Calculations on ScAlN$_{2}$ in P-3m1, No. 164 with DFT-LDA (remark: doubtful: it includes the strain energy of another functional's geometry) yield an E$_{f}$ of -2.12 eV atom⁻¹. With SevenNet-0 (machine-learned potential), we obtain for YInN$_{2}$ in Imm2, No. 44 an E$_{f}$ of -0.77 eV atom⁻¹. With DFT (PBE), we obtain for Pd$_{2}$GeSi in P2$_{1}$, No. 4 an E$_{f}$ of -0.37 eV atom⁻¹. Calculations on TlNaF$_{2}$ in R-3m, No. 166 with SevenNet-0+D3(BJ) (machine-learned potential) yield an E$_{f}$ of -2.21 eV atom⁻¹.